{"compound": "cubic SrW₄O₁₂", "space_group": "Im3̄m", "method": "r²SCAN+U", "μ_W [μ_B]": 0.06}
{"compound": "cubic Fe₆NiGaN₂", "space_group": "Fm3̄m", "method": "DFT (r2SCAN)", "μ_Fe [μ_B]": 2.35, "μ_Ni [μ_B]": 0.85, "μ_Ga [μ_B]": -0.16, "μ_N [μ_B]": 0.04}
{"compound": "LiGdMnO3", "space_group": "Cmcm", "method": "r²SCAN+U", "μ_Gd [μ_B]": 6.82, "μ_Mn [μ_B]": -4.38}
{"compound": "MnTaSe4", "space_group": "P2/m", "method": "r²SCAN+rVV10", "μ_Mn [μ_B]": 3.71, "μ_Ta [μ_B]": 0.20}
{"compound": "triclinic CuNi₂Ti₃(PO₄)₆", "space_group": "P1", "method": "r²SCAN+U", "μ_Cu [μ_B]": 0.81}
{"compound": "Cs2KAm2Si4O14", "space_group": "Cmmm", "method": "DFT (r2SCAN)", "μ_Am [μ_B]": 4.23}
{"compound": "tetragonal Y₂MnRuSi₂", "space_group": "P4̄m2", "method": "DFT (r2SCAN)", "μ_Mn [μ_B]": 3.26, "μ_Ru [μ_B]": -0.03, "μ_Si [μ_B]": -0.06}
{"compound": "tetragonal Fe₈Zn", "space_group": "I4/mmm", "method": "DFT (r2SCAN)", "μ_Zn [μ_B]": -0.10}
{"compound": "rhombohedral Tl₂Co₃AcF₁₂", "space_group": "R3̄", "method": "r²SCAN+U", "μ_Co [μ_B]": 2.82}
{"compound": "cryolite-type Na₃CuF₆", "method": "DFT (r2SCAN)", "μ_Cu [μ_B]": 1.22}
{"compound": "RbAgPuCl6", "space_group": "P-31c", "method": "r²SCAN+rVV10", "μ_Pu [μ_B]": 3.88}
{"compound": "tetragonal Ti₅MoGa₂", "space_group": "P4̄m2", "method": "DFT (r2SCAN)", "μ_Mo [μ_B]": -0.05}